* gaseous AlPhCl, name: chloro(phenyl)aluminium: ωB97M-V//ωB97X-D3(BJ) (remark: not checked against measurements) vertical ionization energy 7.58 eV, adiabatic ionization energy 6.68 eV, vertical electron affinity 1.38 eV, adiabatic electron affinity 1.87 eV, anion vertical detachment energy 2.24 eV
* gaseous GeH2(NMe3), name: dihydrido(trimethylamine)germanium: CCSD(T)//ωB97X-D3(BJ) (remark: not checked against measurements) vertical ionization energy 7.62 eV, adiabatic ionization energy 6.97 eV, adiabatic electron affinity (the anion is in loosely held pieces) 0.02 eV, anion vertical detachment energy (the anion is in loosely held pieces) 1.24 eV
* gaseous TaO(NH2)2, name: diamidooxotantalum: PBE0-D3(BJ)//ωB97X-D3(BJ) (remark: not checked against measurements) vertical ionization energy 7.60 eV, adiabatic ionization energy 7.07 eV, vertical electron affinity 0.62 eV, adiabatic electron affinity 0.66 eV, anion vertical detachment energy 0.72 eV
* gaseous Si(NMe2)2(OMe), name: bis(dimethylamido)(methoxo)silicon: r²SCAN-D4//ωB97X-D3(BJ) (remark: not checked against measurements) vertical ionization energy 6.70 eV, adiabatic ionization energy 5.43 eV, vertical electron affinity 0.15 eV, adiabatic electron affinity 0.92 eV, anion vertical detachment energy 1.76 eV